Calculated properties

Within r2SCAN, interstitial P in YAG (Y3Al5O12) (space group Ia-3d) (remark: the guest may have taken a host atom's site) is found to have a Q_Bader(P), q = -3 of -1.98 e. P incorporated on the C sublattice in zincblende silicon carbide was studied in r2SCAN, where its Q_Bader(P), q = +1 equals -2.16 e.